Simulation summary

Formula; Space group; System; measured; Method; Remark; Result
B1 silver monochloride; -; +1.6% biaxial strain in the (111) plane; -; GFN1-xTB (tight binding); doubtful; hole mass (harmonic mean over directions) 0.904 m_e
Hf3Ti3N4O6; Cm; +2.4% biaxial strain in the (001) plane; -; r2SCAN meta-GGA; -; "hole mass (harmonic mean over directions) 1.719 m_e; mean in-plane stress, positive in tension 9.389 GPa"
HfTiO4; P-3m1; on the lattice of HfSiO4; -; DFT (PBEsol); -; hole mass (harmonic mean over directions) 1.335 m_e
HfSi3O8; C2; +1.6% uniaxial strain along [001], other dimensions held; -; WC; doubtful; hole mass (harmonic mean over directions) 1.957 m_e
Cs2TiGe3O9; P63/m; +1.5% biaxial strain in the (0001) plane; -; DFT (PBE); doubtful; hole mass (harmonic mean over directions) 3.434 m_e
In2Al3As5; C2; +1% biaxial strain in the (001) plane; -; DFT (PBE); -; "hole mass (harmonic mean over directions) 0.127 m_e; energy relative to the unstrained cell 1.711 meV/atom; mean in-plane stress, positive in tension 1.057 GPa"
LiAuO2; C2/c; -; -; LAK; doubtful; hole mass (harmonic mean over directions) 1.714 m_e
YAlO3 (yttrium monoaluminate); P3m1; -; -; DFT-LDA; -; hole mass (harmonic mean over directions) 1.318 m_e
InGa2AlSe6; Cm; -; -; PBEsol+D3(BJ); -; hole mass (harmonic mean over directions) 0.791 m_e
orthorhombic magnesium germanium nitride; -; +2% biaxial strain in the (001) plane; -; vdW-DF-cx; -; hole mass (harmonic mean over directions) 0.534 m_e
B6N5P; Cm; +2.4% biaxial strain in the (001) plane; -; DFT-LDA; -; hole mass (harmonic mean over directions) 0.376 m_e
spinel nickel orthogermanate; -; +0.8% biaxial strain in the (001) plane; unstrained Ni2GeO4 (spinel, Fd-3m): ordered moment = 2.2 μB (for Ni, neutron diffraction); DFT (PBEsol); -; "hole mass (harmonic mean over directions) 1.609 m_e; largest spin moment on one atom 1.539 μB; energy relative to the unstrained cell 1.091 meV/atom; mean in-plane stress, positive in tension 2.314 GPa"
K2Ca2AsBi; P4mm; -; -; DFT (PBE); doubtful; hole mass (harmonic mean over directions) 1.821 m_e
MgZnO2; P3m1; +2% biaxial strain in the (10-10) plane; -; PBE+D3; doubtful; hole mass (harmonic mean over directions) 0.759 m_e
chalcopyrite lithium gallium ditelluride; -; -; -; DFT (PBE); -; hole mass (harmonic mean over directions) 0.339 m_e
LaScAl2O6; I-42m; -; -; r2SCAN meta-GGA; -; hole mass (harmonic mean over directions) 1.065 m_e
SnPtS4; P2/m; -; -; PBE+D3(BJ); -; hole mass (harmonic mean over directions) 0.495 m_e
LaScO3 (lanthanum scandium oxide); P3m1; at 4.5 GPa; -; DFT (PBEsol); doubtful; hole mass (harmonic mean over directions) 2.130 m_e
Sc2GaAl2Sb5; Cc; -; -; DFT-LDA; -; hole mass (harmonic mean over directions) 0.394 m_e
K5NaSe3; P-62m; -; -; DFT (PBEsol); doubtful; hole mass (harmonic mean over directions) 0.642 m_e
InGaAlN3; Cmc21; +1.5% biaxial strain in the (010) plane; -; PW91; doubtful; hole mass (harmonic mean over directions) 0.507 m_e
SnGe2SeTe2; P3m1; -; -; DFT (PBEsol); -; hole mass (harmonic mean over directions) 0.101 m_e
TiZrS4; P3m1; -; -; GLLB-SC; -; hole mass (harmonic mean over directions) 0.677 m_e
Sr2GaSbO6; Fm-3m; +2% biaxial strain in the (110) plane; -; DFT (PBEsol); doubtful; hole mass (harmonic mean over directions) 0.980 m_e